DFT results

Crystal	Space group	Case	Functional	Remark	Result
ZnHg3Te4	P-43m	-	Stillinger-Weber (force field)	-	highest zone-centre vibration of the computed cell 247.9 cm⁻¹; energy of mixing from HgTe and ZnTe in the F-43m structure 5.439 meV/atom
CuGaO2	-	2D slab	PBEsol	doubtful	work function 4.7 eV